an Amm2 BaTiO3 (010)/R-3c AlF3 (10-14) junction was studied in r²SCAN+rVV10, where its work of separation equals 1.37 J/m², its shortest distance across equals 1.82 Å and its interface dipole equals -3.05 eV. Within r²SCAN+rVV10 with HSE06 band edges, I4/mmm In(101) on R-3 NiTiO3(0001) (remark: this method failed a lab check: a barrier's change between two metals on one substrate) is found to have an electron barrier of 1.11 eV and a hole barrier of 3.05 eV.